First-principles data

compound & symmetry & system & method & remark & volume [Å³ per atom] \\
\hline
CsCu2F3 & Cmcm & - & WC & - & 16.4 \\
VWGeSi$_{3}$ & Amm2 & - & PET-OMAD-S (machine-learned potential) & - & 13.4 \\
Pb$_{2}$ZrSnO$_{6}$ & P4/mmm & under 9 GPa pressure & PET-OMat-S (machine-learned potential) & - & 13.6 \\
BaTiO$_{2}$S & Pm & - & PBE & - & 18.6 \\
NaTmO$_{2}$ & I4$_{1}$/amd & under biaxial strain of +1.5% in the (001) plane & PBE & - & 13.7 \\
MgZn$_{3}$S$_{4}$ & P3m1 & under biaxial strain of +2% in the (0001) plane & MACE-MPA-0+D3(BJ) (machine-learned potential) & - & 20.7 \\
FeCoAgPb & F-43m & at 12 GPa & EAM (force field) & - & 15.6 \\
NaInB$_{2}$C$_{2}$ & P$\bar{3}$m1 & under 3 GPa pressure & MACE-MPA-0 (machine-learned potential) & doubtful: it relaxed to a cell whose proportions differ from the given one's by over 8% & 11.6 \\
CdZnTe$_{2}$ & P3m1 & under biaxial strain of -1% in the (0001) plane & r²SCAN & - & 31.4 \\
NbReS$_{2}$Se$_{2}$ & P3m1 & - & PBE+D3(BJ) & - & 18.9 \\
Ga$_{4}$PAs$_{2}$Sb & Pm & - & GFN1-xTB (tight binding) & - & 24.8 \\
TiVSi$_{4}$ & F222 & under biaxial strain of -3.6% in the (100) plane & PET-OMat-S (machine-learned potential) & - & 12.7 \\
SnSi$_{6}$C$_{3}$ & Cm & under 9 GPa pressure & PET-MAD-S 1.6 (machine-learned potential) & - & 13.0 \\
NbMo$_{3}$N$_{4}$ & P$\bar{6}$m2 & P$\bar{6}$m2-ordered, unlike-pair fraction 6% & PET-MAD-S 1.6 (machine-learned potential) & - & 10.2 \\
Si$_{3}$Ge$_{2}$Sn & P3m1 & - & PBEsol & - & 23.1 \\
AuBiSe$_{2}$ & P3m1 & under 2 GPa pressure & PET-OMat-S (machine-learned potential) & - & 29.7 \\